[MACE-MPA-0 (machine-learned potential)] α-zirconium monosilicide [Pnma], neutral silicon self-interstitial, supercell size: 32 atoms, chemical potential limit: Si-rich: formation enthalpy = 3.5 eV
[PBE+D4] rhombohedral indium(III) telluride [R-3m], two-dimensional (2D) nanosheet, 3-layer slab: E_vac − EF = 5.2 eV
[PBE] tetragonal ordered Sr0.5Ca0.5 [P4/mmm], (110)-oriented surface, thickness t = 14.4 Å: mean NN distance = 4.012 Å, extent of the slab's atomic coordinates along the surface normal = 11.77 Å, closest atom–atom distance = 3.930 Å
[PBE] orthorhombic Pd3Fe [Pmmn], (100)-oriented surface, thickness t = 6.7 Å: DOS near EF (about ±0.2 eV) = 0.975 states/eV per atom, spin polarization P close to the Fermi level = -46.64 %, largest on-site spin moment = 3.370 μB